* cubic NbIrSi [No. 216]: DFT-r2SCAN modulus of rigidity (Hill average) 92.58 GPa, E_VRH 243.4 GPa, elastic modulus C11 313.3 GPa, elastic modulus C12 171.9 GPa, elastic modulus C44 110.9 GPa
* monoclinic KAgZn3S3O [No. 8]: DFT-r2SCAN calculated energy gap 0.92 eV
* monoclinic Sr2N2Cl [No. 15], (001) biaxial strain, ε = -2%: HISS DOS near EF (about ±0.2 eV) 0.110 states/eV per atom, strain energy Es 4.755 meV per atom, avg. in-plane stress (+ = tension) -2.151 GPa
* rhombohedral La2Ru3Fe [No. 166]: DFT-PBEsol polycrystalline transverse sound velocity 1.225 km/s, Debye temperature derived from elastic moduli 159.1 K
* orthorhombic ordered HfSi0.5Ge0.5 [No. 31]: DFT (LDA) DOS near EF (about ±0.4 eV) 0.277 states/eV per atom
* Na2BeGeSe3S [P1], +1.5% biaxial strain in the (001) plane: DFT-r2SCAN lowest q = 0 optical phonon frequency ν_opt (minus sign if imaginary) 68.66 1/cm, average ε∞ 5.017, isotropically averaged refractive index n(λ → ∞) 2.240
* hexagonal SrCuAs [No. 194]: DFT-r2SCAN (remark: doubtful: the gap is so narrow that the bands may be crossed or inverted) calculated energy gap 0.10 eV
* rhombohedral CoPtH6 [No. 148]: mBEEF DOS near EF (about ±0.2 eV) 0.074 states/eV per atom, spin polarization near the Fermi level 100 %, highest spin magnetic moment among all atomic sites 1.012 Bohr magnetons
* rhombohedral HgBe3S3Se [No. 160]: DD-r2SCANH calculated minimum direct band gap 2.631 eV
* rhombohedral Cd3PbSeTe3 [No. 160]: DFT-HSE06 calculated minimum direct band gap 1.597 eV
* rhombohedral Cd2Zn3S3Se2 [No. 160]: DFT-HSE06 a 4.016 Å, c 50.13 Å, density 4.803 g/cm3, nearest-neighbor distance averaged over all atoms 2.436 Å
* rhombohedral LaAgAu3In [No. 160]: DFT-PBEsol Debye temperature derived from elastic moduli 185.8 K
* tetragonal AgInGa4S4Se4 [No. 111], strained +1.5% in shear between [110] and [001]: DFT-r2SCAN lowest q = 0 optical phonon frequency ν_opt (minus sign if imaginary) 38.63 1/cm
* tetragonal VWGe2Si2 [No. 99]: PBEsol+DMFT calculated energy gap 0.00 eV
* Rh4AgLi [Pmmm], +2.4% shear strain between [010] and [001]: DFT-r2SCAN nearest-neighbor distance averaged over all atoms 2.528 Å, shortest Li–X distance (X in the first shell) 2.452 Å, maximum first-shell bond length around lithium 2.722 Å
* cubic Mn2FeSi [No. 216]: DFT-PBEsol (remark: not the ground state; doubtful) elastic modulus C12 188.2 GPa, elastic modulus C44 184.8 GPa, highest spin magnetic moment among all atomic sites 2.208 Bohr magnetons, VRH Poisson's ratio 0.261, polycrystalline longitudinal sound velocity 7.693 km/s, polycrystalline transverse sound velocity 4.374 km/s
* tetragonal SrAl2S4 [No. 97], (110) biaxial strain, ε = -1.6%: DFT-PBEsol strain energy Es 3.685 meV per atom, avg. in-plane stress (+ = tension) -1.659 GPa
* orthorhombic LiGaSSe [No. 24]: DFT-PBEsol average electron effective mass 0.28 mₑ
* orthorhombic Hf3AlN2 [No. 71]: DFT-r2SCAN DOS near EF (about ±0.2 eV) 0.282 states/eV per atom
* tetragonal Hf2ZnIn [No. 123]: DFT-r2SCAN volume 19.5 A^3/atom
* Bi2OS2 [P4/nmm], +4.5% shear strain between [001] and [100]: rVV10 lowest q = 0 optical phonon frequency ν_opt (minus sign if imaginary) 23.10 1/cm
* CsRbCd2P2 [P4mm], +1.6% biaxial strain in the (001) plane: DFT-r2SCAN strain energy Es 2.808 meV per atom, avg. in-plane stress (+ = tension) 0.935 GPa
* orthorhombic MnTe [No. 36], +0.8% strain applied along the [100] axis: DFT-r2SCAN magnetic moment 0.00 μ_B/atom
* triclinic Ca6AlGa3As8 [No. 1]: DFT-PBEsol (remark: doubtful) εs 21.6